DFT results

| Formula | Space group | System | Functional | Remark | Reorganization energy in charge state +2, from the optimized geometry of charge state +1 [eV] | Electron–phonon coupling strength (Huang–Rhys factor) in charge state +2, from the geometry of charge state +1 |
|---|---|---|---|---|---|---|
| monoclinic HfO2 | P21/c | Sr on Hf's site next to interstitial H, net spin 1 μB at charge +2 and 0 μB at charge +1, in a metastable form at charge +1 | DD-r²SCAN | from an extrapolated curve; such values missed their lab check | 1.28 | 42 |